First-principles data

Cs2Zr3O7 (space group P-1) by DD-RSH-CAM with spin-orbit coupling => theoretical excess of the smallest direct bandgap over the fundamental bandgap at the DD-RSH-CAM level 0.02 eV
Mg7Si3O13 (space group P-43n) by r2SCAN+rVV10 (remark: without LO-TO splitting) => highest-frequency Γ mode without LO–TO splitting 988 1/cm
NaCuF4 (space group I4/mcm) by r²SCAN => cell volume per atom 12 Å3/atom
Sr3IrN3 (space group P6_3/m) by r²SCAN => largest site-resolved magnetic moment 0.17 μ_B, spontaneous magnetization 0.08 T, absolute value of the spin polarization at EF 67 %